We ran r2SCAN on orthorhombic EuYPd2 [Amm2] and found that its average Bader volume per Eu atom is 20.1 Å^3, its average Bader volume per Y atom is 17.2 Å^3 and its average Bader volume per Pd atom is 28.3 Å^3.